Task: estimate the transition-state theory on ωB97M-V//r²SCAN+rVV10 result for the reaction [C6H5N]H* + Ru(EtCp)2 → [C6H5N]Ru(EtCp)* + EtCpH (Ru(EtCp)2 = bis(ethylcyclopentadienyl)ruthenium) at a full inhibitor layer of aniline (bound by aniline → C6H6N* + H*; 1.7 per nm²) on bare amorphous HfO2 (1.19 nm² cell, gas at 10 Pa) (remark: not checked against measurements; crowded by its periodic images; one patch of a glass that a learned potential made; with estimated vibrations).
Answer: Arrhenius parameter E_a for the rate constant from the adsorbed state at 250 °C 3.85 eV and log10 of the surface reaction rate constant relative to the adsorbed state, k in s⁻¹, T = 250 °C -23.2

Q: What does transition-state theory on rev-vdW-DF2//r²SCAN+rVV10 give for the reaction Ru(tmm)(CO)3 → Ru(tmm)(CO)2* + CO* (and then CO leaves to the gas; Ru(tmm)(CO)3 = tricarbonyl(trimethylenemethane)ruthenium) on Cu(100), with half a layer of Cl in fourfold hollows (c(2×2)) (1.01 nm² cell, gas at 10 Pa) (remark: this method missed its lab check on sticking probabilities; a higher saddle may lie on the way)?
A: The Arrhenius parameter E_a for the rate constant from the adsorbed state at 250 °C is 1.99 eV, the log10 of the surface reaction rate constant relative to the adsorbed state, k in s⁻¹, T = 250 °C is -6.1, the log10 of the back-reaction rate constant in s⁻¹ at 250 °C is 6.2 and the log10 of the reaction probability at 250 °C is -20.3.

Task: estimate the transition-state theory on rev-vdW-DF2//r²SCAN+rVV10 result for the reaction [C3H7O]* + MoO2Cl2 → Cl* + [C3H7O]MoO2Cl at a full inhibitor layer of isopropanol (bound by iPrOH → C3H7O* + ½ H2; 5.0 per nm²), less one molecule per cell, on bare TiN(100) (1.78 nm² cell, gas at 10 Pa) (remark: not checked against measurements; with estimated vibrations).
Answer: Arrhenius parameter E_a for the rate constant from the adsorbed state at 400 °C 0.53 eV, log10 of the surface reaction rate constant relative to the adsorbed state, k in s⁻¹, T = 400 °C 9.3 and log10 of the reaction probability at 400 °C -1.3